Computed values

Task: estimate the PET-OMat-S+D3(BJ) (machine-learned potential) result for an antimony-for-selenium substitution in Ga$_{2}$SeS [P$\bar{6}$m2, hexagonal] (substituted fraction x = 1/8).
Answer: ΔE$_{sub}$ 2.05 eV

Q: What does PET-OMAD-S (machine-learned potential) give for a substitutional phosphorus atom (site 1 of 2) in Ge-III (substituted fraction x = 1/24)?
A: The ΔE$_{sub}$ is 0.12 eV.

Q: What does PBE+D3(BJ) give for an antimony-for-germanium substitution in rutile GeO$_{2}$ [P4$_{2}$/mnm, tetragonal] (substituted fraction x = 1/8) (remark: doubtful: it includes the strain energy of another functional's geometry)?
A: The ΔE$_{sub}$ is 1.85 eV.

Task: estimate the rev-vdW-DF2 result for an antimony-for-molybdenum substitution (next to 6 Te) in MoSeTe [P$\bar{6}$m2, hexagonal] (substituted fraction x = 1/8) (remark: doubtful).
Answer: ΔE$_{sub}$ 3.01 eV